First-principles data

Q: What does ωB97M-V//ωB97X-D3(BJ) give for the dissociative (e,2e) ionization of gas-phase P(NCO)3 to NCO⁺ and neutral P(NCO)2 (remark: not checked against measurements)?
A: The 0 K thermochemical limit for the reaction is 15.32 eV.

Q: What does rev-vdW-DF2 give for substrate-free 1L 1T-HfS2 containing an intralayer Ti interstitial (remark: depends on the cell's size; a carrier spreads over the cell; the same atoms are lower as another defect; not checked against measurements)?
A: The neutral formation energy referenced to hcp Ti is 1.47 eV.

Task: estimate the r2SCAN on r2SCAN+rVV10 geometries result for a C atom (bonded to O) of gaseous carbon monoxide (CO) (gas phase, single molecule).
Answer: initial-state Bader charge of C (no core hole) 1.15 e and Bader charge on C in the core-hole state, including the charge of the hole 1.26 e

Q: What does hybrid DFT (HSE06) give for a near-interface interstitial H atom in the Al2O3-on-GaN(0001) stack (in GaN, 0.8 Å from interface 2 on its N face (000-1) facing Al2O3, relaxed with 1 N bond(s) at charge +1 and 3 Al bond(s) at charge -1) (remark: one site in one model; one charge is only metastable; the H stays a proton, with its electrons on the stack's own atoms; this method missed its lab check)?
A: The thermodynamic charge transition level ε(+1/0) referenced to the GaN valence band maximum is 4.55 eV, the E_CBM(GaN) − ε(+1/0) is -1.34 eV, the Fermi level above the amorphous Al2O3 VBM at which charge states +1 and 0 have equal formation energy is 6.00 eV and the energy from the +1/0 transition level up to the amorphous Al2O3 CBM is -0.56 eV.

Task: estimate the r2SCAN with HSE06 band edges result for substitutional P on the O site in B-niobia in C2/c, #15 (4e Wyckoff site, 2 Nb neighbours, mean distance 1.93 Å) (remark: a lower state may be missing; a charge may not be stable; a further charge may be stable; this method missed its lab check).
Answer: most positive thermodynamically stable charge state 7 e

Task: estimate the r2SCAN+rVV10//rev-vdW-DF2 result for the reaction Al(Me-amd)(CH3)2* → Al(Me-amd)(CH3)* + CH3* on Ru(10-11) (Me-amd: N,N'-dimethylacetamidinate) (remark: this method puts whole depositions too far uphill).
Answer: Δ_rE for separately adsorbed species -0.85 eV

Task: estimate the r2SCAN+rVV10//rev-vdW-DF2 result for an adlayer of atomic C on Si-terminated C54-TiSi2(111) (1.36 nm² cell) (remark: not checked against measurements; the surface itself rearranges).
Answer: mean formation energy per adsorbate at 5.1 per nm², against CH4(g) and H2(g) 1.84 eV, mean formation energy per adsorbate at 6.6 per nm², against CH4(g) and H2(g) 1.95 eV, mean formation energy per adsorbate at 10.3 per nm², against CH4(g) and H2(g) 2.15 eV and mean formation energy per adsorbate at 11.7 per nm², against CH4(g) and H2(g) 2.25 eV

Task: estimate the rev-vdW-DF2 on r2SCAN+rVV10 geometries result for one Al atom on a free-standing trigonal-prismatic (1H) WSe2 monolayer with two adjacent Se top-bottom pairs missing (remark: not checked against measurements; leaving the opening costs more).
Answer: ΔE‡ for passage through the sheet, relative to the landing site 0.61 eV and barrier to cross the sheet from its most stable binding site 0.67 eV

Q: What does transition-state theory on optB88-vdW//r2SCAN+rVV10 give for the reaction N-[C2H6ClSi]* + Hf(NMe2)4 → N-Hf(NMe2)3* + [C2H6ClSi]NMe2 (Hf(NMe2)4 = tetrakis(dimethylamido)hafnium) at a full inhibitor layer of dichlorodimethylsilane (bound by SiMe2Cl2 + H* → SiC2H6Cl* + HCl; 2.6 per nm²) on NH2/NH-terminated amorphous Si3N4 (4.3 NH2/nm², 4.3 NH/nm²) (1.16 nm² supercell, gas pressure 10 Pa) (remark: not checked against measurements; from a constrained structure, not a true saddle; its edge-sharing tetrahedra may be unusually reactive; one patch of a glass that a learned potential made; the final products' energy is unknown; the slab has a lower form; with estimated vibrations)?
A: The log10(r_net / s⁻¹) per site at 150 °C, competing reactions neglected is -51.6, the log10(r_net / s⁻¹) per site at 250 °C, competing reactions neglected is -43.0 and the log10(r_net / s⁻¹) per site at 350 °C, competing reactions neglected is -37.2.

Task: estimate the HSE06 on r2SCAN geometries result for an O atom (bonded to 2 In and 1 Ga; 3.42 Å from the defect) at interstitial H (charge -1; as a hydroxyl; nearest metals Ga at 2.4 Å, Zn at 2.5 Å, Ga at 2.8 Å, Ga at 2.9 Å and In at 3.0 Å) in a-In–Ga–Zn–O with cation ratio In:Ga:Zn = 4:2:3 (remark: such values missed their lab check; a learned potential made the glass; it may ionize in a larger cell; metals trap two of the electrons, and in HSE06 such forms are almost never as stable as charge +1; includes a lasting rearrangement of the glass).
Answer: oxygen-17 quadrupolar coupling C_Q 4.43 MHz

Q: What does r2SCAN+rVV10//rev-vdW-DF2 give for the reaction AlH2(acac)* → AlH(acac)* + H* on Al-terminated RuAl(100) (acac: acetylacetonate) (remark: the same calculation in rev-vdW-DF2 missed its lab check)?
A: The E_a from the adsorbed reactant is 0.80 eV and the E_TS relative to the gas-phase reactant is -2.26 eV.

Q: What does r2SCAN+rVV10 give for a lone Rh adatom on the bare (001) facet of tetragonal W2N (isotypic with β-Mo2N) (remark: this method missed its lab check on metal adatoms; the slab's magnetism may be an artefact; the surface is metastable, as it has a lower form)?
A: The adatom binding energy relative to the free atom (negative = bound) is -5.700 eV.

Q: What does LDA on r2SCAN+rVV10 geometries give for a shorted MIM capacitor with a wurtzite AlN(0001) layer and SrIrO3(001) electrodes (SrO termination) (8 cation layers thick, cubic perovskite SrIrO3 strained to match the film, single domain with abrupt interfaces) (remark: the same calculation in HSE06 missed its lab check; an electrode reconstructed; carriers spilled into the film in r2SCAN+rVV10, so barriers and fields reflect a pinned band edge, not the interface)?
A: The φ_Bn at the interface where P points from the electrode into the film is 4.43 eV, the electron Schottky barrier height with polarization pointing toward the interface is 1.66 eV, the hole SBH at the interface on the tail side of the polarization vector is -0.21 eV and the Φ_p (P pointing toward the interface) is 2.56 eV.

Q: What does scalar-relativistic LDA give for an isolated neutral Sb–Ba atom pair (lowest potential curve found, separated-atom asymptote set to zero) (remark: not checked against measurements)?
A: The interaction potential at an internuclear distance of 0.35 Å is 10113.2 eV, the interaction potential at an internuclear distance of 0.4 Å is 7061.8 eV, the interaction potential at an internuclear distance of 0.45 Å is 5057.4 eV, the interaction potential at an internuclear distance of 0.5 Å is 3715.7 eV, the interaction potential at an internuclear distance of 0.6 Å is 2049.7 eV and the interaction potential at an internuclear distance of 0.7 Å is 1223.2 eV.

Task: estimate the optB88-vdW//rev-vdW-DF2 result for CH3CCH adsorbed on Al/Rh-terminated RhAl(110) (remark: the same calculation in rev-vdW-DF2 missed its lab check on binding energies).
Answer: adsorption Gibbs free energy ΔG_ads(T, p) at T = 200 °C and p = 10 Pa, harmonic approximation -0.89 eV, adsorption Gibbs free energy ΔG_ads(T, p) at T = 300 °C and p = 10 Pa, harmonic approximation -0.63 eV and adsorption Gibbs free energy ΔG_ads(T, p) at T = 400 °C and p = 10 Pa, harmonic approximation -0.36 eV

Q: What does HSE06 on r2SCAN geometries give for an O atom (neighbours Zn at 1.83 Å (which has 3 O), Ga at 1.85 Å (4 O), Zn at 1.95 Å (5 O); 3.45 Å from the defect) at an O vacancy holding one H (charge -1; as H on metal; the missing O was bonded to 1 Ga and 2 Zn; nearest metals Ga at 1.8 Å, Zn at 2.0 Å, Zn at 2.6 Å, Zn at 3.2 Å and Zn at 3.7 Å) in amorphous In-Ga-Zn oxide (In:Ga:Zn = 1:1:2) (remark: such values missed their lab check; a learned potential made the glass; it may ionize in a larger cell; metals trap two of the electrons, and in HSE06 such forms are almost never as stable as charge +1; includes a lasting rearrangement of the glass)?
A: The oxygen-17 quadrupolar coupling C_Q is 4.70 MHz and the η (EFG) is 0.49.

Q: What does transition-state theory on r2SCAN+rVV10 give for the reaction Si-C + H2O → Si-OH + H-C of one molecule with one Si-C bond in organosilicate glass (SiCOH) with CH2 as a quarter of its bridges (modelled as Si32C16O48H32) (at one 1.86 Å bond picked as typical, with the attacked Si bonded to 2 O and 2 C, and the leaving C to 2 H and 2 Si at angles of 108°, 110° and 118° to the bond) (remark: not checked against measurements; the glass is a bond-switching model; may be several orders of magnitude too high; no tunnelling or back reaction)?
A: The log10 of the first-order rate constant in s⁻¹ at 25 °C for a molecule adjacent to the bond is -28.5 and the log₁₀ k_eff (effective rate per bond in s⁻¹, equilibrium with 1 bar gas, 25 °C) is -28.5.

Q: What does optB88-vdW//rev-vdW-DF2 give for SiCl3 adsorbed on Si-terminated NbSi2(10-12) (remark: the same calculation in rev-vdW-DF2 missed its lab check)?
A: The formation energy w.r.t. HCl(g) + SiH4(g) + H2(g) is -3.36 eV.

Q: What does r2SCAN+rVV10 give for the (010) facet of monoclinic HfO2 (space group P21/c) (with water at a chemical potential of -1.0 eV from a free molecule's energy at 0 K, lowest termination found) (remark: this method missed its lab check)?
A: The surface energy is 1.04 J/m².

Task: estimate the r2SCAN+rVV10 result for the removal of one surface atom as SiF(g) on H-passivated Si(110) (one H per top Si atom) in which 7.2 H/nm² have been swapped for F (simulation cell with a 1.25 nm² cross-section parallel to the surface) (remark: not checked against measurements; an upper bound).
Answer: E_removal (easiest site found, any ligands from the surface) 5.43 eV

Task: estimate the DFT (r2SCAN) result for an O atom (bonded to 1 In, 1 Ga and 1 Zn; 3.03 Å from the defect) at an O vacancy holding two H (charge +2; as one H on metal and a hydroxyl; the missing O was bonded to 2 Ga and 1 Zn; nearest metals Ga at 1.9 Å, Ga at 1.9 Å, Zn at 2.6 Å, In at 3.6 Å and Ga at 3.8 Å) in amorphous InGaZnO4 of low density (5.24 g/cm³) (remark: such values missed their lab check; a learned potential made the glass).
Answer: oxygen-17 quadrupolar coupling C_Q 5.46 MHz and η (EFG) 0.39

Q: What does r2SCAN with a full core hole give for an O atom (neighbours Ga at 1.85 Å (which has 4 O), Ga at 1.91 Å (4 O), Ga at 1.91 Å (4 O)) in amorphous In-Ga oxide (In:Ga = 1:1) (defect-free, quenched sample 2, 1 eV broadening, energy scale calibrated to ZnO's measured peak) (remark: not checked against measurements; a learned potential made the glass)?
A: The oxygen K-edge photoabsorption cross section at peak 1 of 3 is 1.52 Mb, the O K-edge XAS peak cross-section (peak 2 of 3) is 0.49 Mb and the σ_peak (O K-edge XAS, peak 3 of 3) is 0.41 Mb.

Task: estimate the ωB97M-V//PBE0-D3(BJ) result for the gas-phase reaction SnMe3(NHiPr) → SnHMe3 + HN=CMe2 (remark: not checked against measurements).
Answer: enthalpy of activation, ΔH‡, at T = 298 K for one step 234.5 kJ/mol, one-step free-energy barrier, ΔG‡, at T = 298 K and p = 1 bar 238 kJ/mol, one-step free-energy barrier, ΔG‡, at T = 500 K and p = 1 bar 238 kJ/mol and one-step free-energy barrier, ΔG‡, at T = 700 K and p = 1 bar 238 kJ/mol

Q: What does scalar-relativistic r2SCAN give for an isolated pair of neutral Se and Ir atoms (lowest electronic state found, spin-unrestricted)?
A: The twice the total spin projection (2S_z) at 0.8 Å is 1, the twice the total spin projection (2S_z) at 0.9 Å is 1, the twice the total spin projection (2S_z) at 1 Å is 3, the twice the total spin projection (2S_z) at 1.1 Å is 3, the twice the total spin projection (2S_z) at 1.2 Å is 1 and the twice the total spin projection (2S_z) at 1.3 Å is 1.